Computed values

Within PBEsol, Ga3SbS3 in Cm (remark: doubtful: the gap is so narrow that the bands may be crossed or inverted) is found to have a calculated E_gap of 0.03 eV.